magnesium hafnium zirconium oxide Mg2HfZrO6 in R3, rhombohedral by r²SCAN => ΔHf -3.39 eV atom⁻¹
Au5Ge3F in P1, triclinic by r²SCAN => volumetric mass density 11.89 g/cc, signed distance to the hull of all other phases (positive above) 49 meV per atom, crystal binding energy relative to isolated atoms 3.61 eV atom⁻¹, DOS at EF 0.18 per eV per atom
MnPo2 in Pa-3, cubic by r²SCAN+rVV10 => net magnetization 0.00 μB per atom
potassium nickel phosphide K2NiP in Cmcm, orthorhombic, double counting: fixed, kelvin: 600 by PBEsol+DMFT at 600 K with a fixed double counting, paramagnetic => paramagnetic DMFT band gap 0.7 eV, maximum persistent local magnetic moment along one axis in the paramagnetic state (DMFT) 0.95 μ_B, largest single-axis instantaneous local moment from dynamical mean-field theory 1.07 μ_B
intermetallic Cs3Tl2Sn4 in Immm, orthorhombic by HSE => calculated band gap Eg 1.18 eV
magnesium nitride in R-3m, rhombohedral by r²SCAN => volume 14.5 Å³/atom
calcium lanthanum aluminum arsenide Ca3LaAlAs4 in Pbam, orthorhombic by r²SCAN => ΔHf -1.36 eV atom⁻¹
bismuth copper nickel oxide BiCuNi2O6 in P-1, triclinic by r²SCAN+U+rVV10 => net magnetization 0.10 μB per atom
strontium titanium niobium nitride SrTiNb2N5 in Pm, monoclinic by r²SCAN => volumetric mass density 5.37 g/cc, signed distance to the hull of all other phases (positive above) 41 meV per atom, crystal binding energy relative to isolated atoms 6.13 eV atom⁻¹, DOS at EF 0.05 per eV per atom
Li4Pm2TlAl in R-3m, (10-14) surface by r²SCAN => E_surf 0.94 J m-2
intermetallic Fe7Al8 in P4/mmm, tetragonal, double counting: fixed, bands: r2scan, kelvin: 600 by r²SCAN+DMFT at 600 K with a fixed double counting => magnetic-ion contribution to the states at the poorer edge of the DMFT gap (0 if there is no gap or a wide band sets it) 0.00 %
ruthenium silicide Ru3Si in Pmma, orthorhombic by r²SCAN => ΔHf -0.28 eV atom⁻¹